[r2SCAN+rVV10] clean Mo(110), full inhibitor layer of imidazole (bound by imidazole → C3H3N2* + ½ H2), 1.54 nm² cell, 5.9 molecules per nm²: ⟨d(C–Mo)⟩ for bonds to the surface = 2.32 Å, ⟨d(N–Mo)⟩ for bonds to the surface = 2.27 Å, average Bader partial charge of the largest surface-bound fragment of a molecule = -0.87 e, Δμ per cell vs. the uninhibited surface (positive for positive end outward) = 2.74 e Å